1. rearranged fluorinated hex-La₂O₃(0001) carrying F and 5.0 adsorbed HF per nm², 1.20 nm² slab cell: r²SCAN+rVV10 (remark: a rebuilt layer, which a real surface needn't reach; from a provisional projection) mean F-La ICOHP for added F bonded to 2 La -3.28 eV, ⟨ICOBI⟩(F–La), added F, CN_La = 2 0.38